At the PBE+D3(BJ) level, beta-Si3N4 [P63/m] (started as P63) (remark: doubtful: it includes the strain energy of another functional's geometry) shows a relative energy vs. the I-43d polymorph of -74.29 meV atom⁻¹. At the DFT (LDA) level, Si3P4 [P63, hexagonal] (remark: doubtful: it includes the strain energy of another functional's geometry) shows a relative energy vs. the I-43d polymorph of 38.53 meV atom⁻¹.